First-principles data

Compound, Space group, Theory, Remark, Magnetic moment per atom [Bohr magnetons per atom]
L12 CrNi3, -, r2SCAN, -, 0.55
CrIrTeO6, "P4_2nm, no. 102", HSE06, -, 0.00
Cu(CO)(BF4), "R3m, no. 160", r2SCAN, -, 0.00
Bi4CuGeIr7Te3Se8, "R3, no. 146", r2SCAN, -, 0.00
Pt2TiO4, "I4_1/amd, no. 141", r2SCAN+U, -, 0.00
VSiO(PO4)2, P4/ncc, r2SCAN+U, the magnetic order is undecided, 0.00
Ti3N3F2, "I4/mmm, no. 139", r2SCAN, -, 0.00
Ga3AlP4, "I-42m, no. 121", r2SCAN, -, 0.00
Sr8Ni7H24, "P-3m1, no. 164", r2SCAN, -, 0.00
Na2SnNb3O9, P3c1, r2SCAN, -, 0.00
LiCa2AlSi2, "Ibam, no. 72", PBEsol, -, 0.00
magnesium arsenide (Mg3As2), "I4_1/acd, no. 142", r2SCAN+rVV10, -, 0.00
Ca6N3IBr2, "P-3m1, no. 164", r2SCAN, -, 0.00
CuGaTeSe, Pmm2, r2SCAN, -, 0.00
Ba3MgCd5As6, "Pnma, no. 62", HSE06+D3, -, 0.00
MgFe2PtO6, "R3, no. 146", r2SCAN+U, -, 0.00
SnTa2MoSe3S3, "P-1, no. 2", r2SCAN, -, 0.00
MgAl2HfN4, "Pc, no. 7", r2SCAN, -, 0.00
SrHg3Ti4O12, "R3, no. 146", r2SCAN, -, 0.00
La2AgAuO6, "P2/c, no. 13", r2SCAN, -, 0.00
CsLiBe2I4Br2, "P1, no. 1", r2SCAN+rVV10, -, 0.00
rhenium sulfide selenide (ReSeS), "P-1, no. 2", vdW-DF-cx, -, 0.00
Rb3Ca2VMo2O12, "Cc, no. 9", r2SCAN, -, 0.00
Cs2TlCuO2, C2/c, r2SCAN+U, -, 0.00
Mg2C3, Pnnm, r2SCANh, -, 0.00
Mg2Nb2O7, "C2/c, no. 15", HSE06, -, 0.00
LiPd3H4, "Pm-3m, no. 221", r2SCAN, -, 0.00
GdLuO3, "Ibca, no. 73", r2SCAN, -, 0.00
ScTa3S6, "R32, no. 155", HSE06, -, 0.00
W2Ga4Ge, P4/mbm, r2SCAN+rVV10, -, 0.00
Cs2RbHf3Ge3SbO16, "Cc, no. 9", r2SCANh, -, 0.00
CsCuGeSe3, "P222_1, no. 17", HSE06, -, 0.00